compound & symmetry & system & theory & surface energy [J/m²] \\
\hline
Bi$_{2}$SrO$_{6}$ & P$\bar{3}$1m & (11$\bar{2}$0) face, 11.2 Å thin film & PBEsol & 1.01 \\